* Ti2HgCl4 (space group C2/m, no. 12): r²SCAN (remark: doubtful) hole mass (harmonic mean over directions) 1.466 m_e
* Y4Te3Se4 (space group C2/m, no. 12): r²SCAN (remark: doubtful) hole mass (harmonic mean over directions) 0.611 m_e